Al3PtIr2 [Cmmm, no. 65] | MACE-MPA-0 (machine-learned potential) (remark: without LO-TO splitting) | highest-frequency Γ mode without LO–TO splitting 315 1/cm
Ge10SSeTe8 [C2/m, no. 12] | PET-OMat-S (machine-learned potential) (remark: without LO-TO splitting) | highest-frequency Γ mode without LO–TO splitting 193 1/cm